Relaxed structures from a DFT study of RuCl2(CO)3 adsorbed on Ru(0001) precovered with 3.9 CH3 per nm²

They can include metastable forms and reference structures, such as a clean host or a free molecule. Learned potentials proposed many of the starting structures, and made any amorphous part.

A slab (C7Cl2H12O3Ru65), relaxed in rev-vdW-DF2 with the first 32 atoms held:
89
Lattice="10.8425 0 0 -5.4212 9.3898 0 0 0 25" pbc="T T F"
Ru 0 1.565 6
Ru 2.711 1.565 6
Ru 5.421 1.565 6
Ru 8.132 1.565 6
Ru -1.355 3.912 6
Ru 1.355 3.912 6
Ru 4.066 3.912 6
Ru 6.777 3.912 6
Ru -2.711 6.26 6
Ru 0 6.26 6
Ru 2.711 6.26 6
Ru 5.421 6.26 6
Ru -4.066 8.607 6
Ru -1.355 8.607 6
Ru 1.355 8.607 6
Ru 4.066 8.607 6
Ru 1.355 0.783 8.138
Ru 4.066 0.783 8.138
Ru 6.777 0.783 8.138
Ru 9.487 0.783 8.138
Ru 0 3.13 8.138
Ru 2.711 3.13 8.138
Ru 5.421 3.13 8.138
Ru 8.132 3.13 8.138
Ru -1.355 5.477 8.138
Ru 1.355 5.477 8.138
Ru 4.066 5.477 8.138
Ru 6.777 5.477 8.138
Ru -2.711 7.825 8.138
Ru 0 7.825 8.138
Ru 2.711 7.825 8.138
Ru 5.421 7.825 8.138
Ru 0.02 1.566 10.241
Ru 8.124 1.567 10.237
Ru 5.426 6.243 10.246
Ru 4.075 8.591 10.237
Ru 2.703 1.552 10.271
Ru 5.419 1.573 10.272
Ru -1.354 3.926 10.281
Ru 1.361 3.905 10.271
Ru 4.086 3.896 10.273
Ru 6.785 3.906 10.299
Ru -2.693 6.255 10.264
Ru -0.004 6.26 10.254
Ru 2.72 6.27 10.278
Ru -4.061 8.623 10.268
Ru -1.357 8.605 10.28
Ru 1.378 8.594 10.279
Ru 4.1 0.765 12.335
Ru 6.739 0.762 12.316
Ru 9.51 0.815 12.282
Ru 0.014 3.14 12.305
Ru 8.144 3.107 12.35
Ru 2.715 3.174 12.327
Ru 4.038 5.443 12.319
Ru 1.39 5.467 12.316
Ru 6.782 5.498 12.313
Ru -2.713 7.811 12.334
Ru 0.007 7.862 12.329
Ru 5.445 7.853 12.317
Ru 5.455 3.149 12.387
Ru -1.304 5.477 12.365
Ru 2.749 7.84 12.372
Ru 1.363 0.808 12.546
C 2.686 4.691 14.044
C 0.007 9.373 14.046
C 9.424 1.518 14.188
Cl -4.064 7.06 14.323
H 4.542 0.493 14.502
H 6.332 0.487 14.477
C 1.627 0.982 14.512
C 5.609 3.278 14.521
H 2.67 3.677 14.512
H 1.812 5.246 14.472
H 3.586 5.208 14.464
C -1.062 5.286 14.483
H 0.023 8.338 14.478
Ru 10.552 0.027 14.617
O 8.787 2.485 14.589
H -0.358 4.496 14.796
Cl 3.136 7.94 14.783
H 4.715 2.79 14.939
H 6.507 2.767 14.889
H 5.644 4.32 14.872
H -2.051 5.025 14.886
H -0.73 6.241 14.917
O 2.389 1.364 15.342
C -0.122 0.319 16.499
O -0.04 0.595 17.615

A slab (C7Cl2H12O3Ru65), relaxed in rev-vdW-DF2 with the first 32 atoms held:
89
Lattice="10.8425 0 0 -5.4212 9.3898 0 0 0 25" pbc="T T F"
Ru 0 1.565 6
Ru 2.711 1.565 6
Ru 5.421 1.565 6
Ru 8.132 1.565 6
Ru -1.355 3.912 6
Ru 1.355 3.912 6
Ru 4.066 3.912 6
Ru 6.777 3.912 6
Ru -2.711 6.26 6
Ru 0 6.26 6
Ru 2.711 6.26 6
Ru 5.421 6.26 6
Ru -4.066 8.607 6
Ru -1.355 8.607 6
Ru 1.355 8.607 6
Ru 4.066 8.607 6
Ru 1.355 0.783 8.138
Ru 4.066 0.783 8.138
Ru 6.777 0.783 8.138
Ru 9.487 0.783 8.138
Ru 0 3.13 8.138
Ru 2.711 3.13 8.138
Ru 5.421 3.13 8.138
Ru 8.132 3.13 8.138
Ru -1.355 5.477 8.138
Ru 1.355 5.477 8.138
Ru 4.066 5.477 8.138
Ru 6.777 5.477 8.138
Ru -2.711 7.825 8.138
Ru 0 7.825 8.138
Ru 2.711 7.825 8.138
Ru 5.421 7.825 8.138
Ru 5.426 6.236 10.229
Ru 2.704 1.55 10.269
Ru 0.016 1.559 10.272
Ru 5.419 1.567 10.271
Ru 8.139 1.562 10.255
Ru -1.348 3.925 10.278
Ru 1.361 3.901 10.269
Ru 4.082 3.895 10.261
Ru 6.776 3.911 10.283
Ru -2.699 6.263 10.252
Ru -0.003 6.261 10.254
Ru 2.719 6.271 10.273
Ru -4.054 8.62 10.256
Ru -1.354 8.604 10.282
Ru 1.379 8.595 10.28
Ru 4.072 8.611 10.258
Ru 4.099 0.762 12.339
Ru 6.745 0.755 12.321
Ru 8.117 3.127 12.309
Ru 2.723 3.165 12.317
Ru 4.045 5.437 12.307
Ru 1.41 5.473 12.309
Ru 6.787 5.504 12.311
Ru -2.705 7.797 12.335
Ru 5.439 7.85 12.275
Ru 0.007 7.858 12.338
Ru 9.492 0.831 12.386
Ru 5.459 3.15 12.37
Ru -0.02 3.172 12.35
Ru -1.308 5.441 12.351
Ru 2.748 7.831 12.379
Ru 1.361 0.783 12.502
C 2.734 4.642 14.032
C 0 9.353 14.05
C -0.802 4.527 14.237
C 9.389 1.228 14.428
H -0.134 3.615 14.371
Cl -3.887 6.956 14.36
H 4.531 0.472 14.499
H 6.323 0.457 14.491
C 1.538 0.966 14.536
C 5.709 3.274 14.492
H 2.703 3.611 14.471
H 3.641 5.129 14.464
H 1.874 5.199 14.478
H 0 8.311 14.474
Ru 5.276 9.173 14.595
H 6.644 2.811 14.839
H -1.734 4.259 14.757
H -0.278 5.316 14.799
Cl 3.18 7.778 14.772
H 4.858 2.728 14.93
H 5.689 4.313 14.85
O 8.727 1.94 15.126
O 2.27 1.487 15.317
C 5.474 9.284 16.512
O 0.176 0.041 17.646

A slab (C7Cl2H12O3Ru65), relaxed in rev-vdW-DF2 with the first 32 atoms held:
89
Lattice="10.8425 0 0 -5.4212 9.3898 0 0 0 25" pbc="T T F"
Ru 0 1.565 6
Ru 2.711 1.565 6
Ru 5.421 1.565 6
Ru 8.132 1.565 6
Ru -1.355 3.912 6
Ru 1.355 3.912 6
Ru 4.066 3.912 6
Ru 6.777 3.912 6
Ru -2.711 6.26 6
Ru 0 6.26 6
Ru 2.711 6.26 6
Ru 5.421 6.26 6
Ru -4.066 8.607 6
Ru -1.355 8.607 6
Ru 1.355 8.607 6
Ru 4.066 8.607 6
Ru 1.355 0.783 8.138
Ru 4.066 0.783 8.138
Ru 6.777 0.783 8.138
Ru 9.487 0.783 8.138
Ru 0 3.13 8.138
Ru 2.711 3.13 8.138
Ru 5.421 3.13 8.138
Ru 8.132 3.13 8.138
Ru -1.355 5.477 8.138
Ru 1.355 5.477 8.138
Ru 4.066 5.477 8.138
Ru 6.777 5.477 8.138
Ru -2.711 7.825 8.138
Ru 0 7.825 8.138
Ru 2.711 7.825 8.138
Ru 5.421 7.825 8.138
Ru 1.367 3.907 10.246
Ru 5.423 6.227 10.216
Ru -4.058 8.622 10.244
Ru 0.001 1.554 10.254
Ru 2.707 1.56 10.283
Ru 5.431 1.567 10.259
Ru 8.142 1.555 10.263
Ru -1.364 3.894 10.269
Ru 4.073 3.916 10.279
Ru 6.785 3.912 10.288
Ru -2.703 6.262 10.264
Ru 0.002 6.279 10.269
Ru 2.712 6.261 10.26
Ru -1.349 8.614 10.277
Ru 1.357 8.614 10.279
Ru 4.07 8.621 10.254
Ru 5.425 7.855 12.224
Ru 4.101 0.811 12.341
Ru 6.75 0.828 12.347
Ru 0.05 3.142 12.326
Ru 5.424 3.115 12.349
Ru 2.692 3.153 12.338
Ru -1.361 5.432 12.324
Ru 1.344 5.441 12.315
Ru 4.063 5.525 12.326
Ru 6.762 5.523 12.314
Ru -2.712 7.819 12.322
Ru 2.711 7.804 12.327
Ru 1.371 0.779 12.446
Ru 9.471 0.792 12.447
Ru 8.168 3.185 12.362
Ru 0.004 7.817 12.377
C 5.427 1.633 14.06
C 1.404 3.98 14.058
C -2.138 4.152 14.227
H -1.594 5.151 14.326
Cl 3.625 6.799 14.424
Cl -3.72 6.975 14.421
C 1.496 0.809 14.541
H 4.526 1.147 14.507
H 6.323 1.157 14.526
H 5.42 2.688 14.461
H 0.566 3.434 14.543
H 2.337 3.501 14.46
H 1.397 5.012 14.487
C 0.002 7.734 14.53
C 9.272 0.789 14.55
Ru 5.39 8.928 14.571
H -1.509 3.439 14.773
H 7.771 4.316 14.782
H -0.04 6.702 14.905
H 0.917 8.205 14.918
H -0.877 8.272 14.914
O 2.233 1.312 15.331
O 8.498 1.267 15.319
C 5.349 8.916 16.502
O 5.317 8.968 17.651

A slab (C7Cl2H12O3Ru65), relaxed in rev-vdW-DF2 with the first 32 atoms held:
89
Lattice="10.8425 0 0 -5.4212 9.3898 0 0 0 25" pbc="T T F"
Ru 0 1.565 6
Ru 2.711 1.565 6
Ru 5.421 1.565 6
Ru 8.132 1.565 6
Ru -1.355 3.912 6
Ru 1.355 3.912 6
Ru 4.066 3.912 6
Ru 6.777 3.912 6
Ru -2.711 6.26 6
Ru 0 6.26 6
Ru 2.711 6.26 6
Ru 5.421 6.26 6
Ru -4.066 8.607 6
Ru -1.355 8.607 6
Ru 1.355 8.607 6
Ru 4.066 8.607 6
Ru 1.355 0.783 8.138
Ru 4.066 0.783 8.138
Ru 6.777 0.783 8.138
Ru 9.487 0.783 8.138
Ru 0 3.13 8.138
Ru 2.711 3.13 8.138
Ru 5.421 3.13 8.138
Ru 8.132 3.13 8.138
Ru -1.355 5.477 8.138
Ru 1.355 5.477 8.138
Ru 4.066 5.477 8.138
Ru 6.777 5.477 8.138
Ru -2.711 7.825 8.138
Ru 0 7.825 8.138
Ru 2.711 7.825 8.138
Ru 5.421 7.825 8.138
Ru 2.698 1.569 10.248
Ru -1.355 3.907 10.219
Ru 4.069 3.902 10.242
Ru 0.011 1.569 10.29
Ru 5.426 1.561 10.26
Ru 8.148 1.558 10.252
Ru 1.339 3.906 10.29
Ru 6.785 3.91 10.258
Ru -0.005 6.236 10.281
Ru -2.69 6.258 10.287
Ru 2.72 6.269 10.273
Ru 5.428 6.263 10.277
Ru -4.055 8.603 10.261
Ru -1.364 8.598 10.26
Ru 1.38 8.603 10.267
Ru 4.074 8.61 10.263
Ru 1.367 0.746 12.341
Ru 4.09 0.758 12.309
Ru 6.742 0.786 12.317
Ru 2.753 3.14 12.323
Ru 5.415 3.13 12.312
Ru 8.143 3.135 12.279
Ru 4.079 5.42 12.318
Ru 5.439 7.842 12.344
Ru -0.009 7.88 12.3
Ru 9.446 0.786 12.367
Ru 0.029 3.122 12.443
Ru 6.798 5.444 12.368
Ru -1.325 5.501 12.429
Ru 1.413 5.516 12.355
Ru -2.747 7.839 12.35
Ru 2.71 7.761 12.351
C 4.069 3.804 14.044
C 5.333 0.103 14.052
C -4.084 8.596 14.063
C 2.238 6.845 14.254
H 4.428 0.646 14.447
H 4.966 3.258 14.438
H 1.693 5.848 14.369
H 1.324 0.226 14.523
H 6.212 0.623 14.502
C 0.346 3.112 14.472
H 3.18 3.308 14.505
H 4.138 4.818 14.5
C -1.075 5.747 14.468
H -3.221 8.048 14.521
H 5.84 8.078 14.459
H -0.151 8.482 14.507
Ru -1.554 3.807 14.564
Cl 8.888 1.193 14.689
Cl 6.984 4.985 14.749
H 3.194 6.682 14.773
H 1.627 7.545 14.839
O 1.195 2.791 15.245
O -0.843 6.622 15.244
C -1.365 3.855 16.505
O -1.184 3.921 17.636

A slab (C7Cl2H12O3Ru65), relaxed in rev-vdW-DF2 with the first 32 atoms held:
89
Lattice="10.8425 0 0 -5.4212 9.3898 0 0 0 25" pbc="T T F"
Ru 0 1.565 6
Ru 2.711 1.565 6
Ru 5.421 1.565 6
Ru 8.132 1.565 6
Ru -1.355 3.912 6
Ru 1.355 3.912 6
Ru 4.066 3.912 6
Ru 6.777 3.912 6
Ru -2.711 6.26 6
Ru 0 6.26 6
Ru 2.711 6.26 6
Ru 5.421 6.26 6
Ru -4.066 8.607 6
Ru -1.355 8.607 6
Ru 1.355 8.607 6
Ru 4.066 8.607 6
Ru 1.355 0.783 8.138
Ru 4.066 0.783 8.138
Ru 6.777 0.783 8.138
Ru 9.487 0.783 8.138
Ru 0 3.13 8.138
Ru 2.711 3.13 8.138
Ru 5.421 3.13 8.138
Ru 8.132 3.13 8.138
Ru -1.355 5.477 8.138
Ru 1.355 5.477 8.138
Ru 4.066 5.477 8.138
Ru 6.777 5.477 8.138
Ru -2.711 7.825 8.138
Ru 0 7.825 8.138
Ru 2.711 7.825 8.138
Ru 5.421 7.825 8.138
Ru 0.009 1.569 10.232
Ru 8.121 1.569 10.242
Ru 1.365 3.914 10.248
Ru 5.42 6.243 10.243
Ru 4.07 8.597 10.238
Ru 2.702 1.558 10.272
Ru 5.427 1.562 10.255
Ru -1.354 3.921 10.274
Ru 4.088 3.894 10.279
Ru 6.792 3.903 10.302
Ru -2.687 6.258 10.272
Ru 0.006 6.26 10.265
Ru 2.722 6.268 10.283
Ru -4.064 8.625 10.266
Ru -1.36 8.605 10.28
Ru 1.378 8.602 10.28
Ru 4.103 0.782 12.332
Ru 6.732 0.784 12.327
Ru 9.498 0.827 12.29
Ru 2.685 3.137 12.324
Ru 0.052 3.17 12.323
Ru 4.079 5.428 12.327
Ru 1.367 5.46 12.329
Ru 6.79 5.506 12.293
Ru -2.726 7.83 12.33
Ru 0.01 7.865 12.329
Ru 5.443 7.852 12.307
Ru 8.142 3.105 12.361
Ru 5.415 3.188 12.372
Ru -1.341 5.498 12.378
Ru 2.739 7.825 12.365
Ru 1.348 0.796 12.531
C 5.435 0.029 14.046
C 1.436 3.97 14.048
C 9.365 1.496 14.2
C 5.01 4.159 14.26
Cl 6.67 7.165 14.345
H 1.461 5.032 14.425
H 4.364 5.087 14.381
H 4.547 0.526 14.512
H 6.337 0.534 14.483
C 1.605 0.851 14.515
H 0.549 3.493 14.523
H 2.325 3.473 14.5
C -1.444 5.585 14.519
H 0.04 8.375 14.462
O 8.717 2.457 14.604
Ru 5.08 9.376 14.617
H 4.477 3.377 14.825
H 5.949 4.41 14.776
Cl 3.119 7.821 14.769
H -2.339 5.043 14.857
H -1.512 6.625 14.87
H -0.57 5.121 14.987
O 2.392 1.148 15.355
C 10.616 0.338 16.491
O -0.177 0.653 17.598
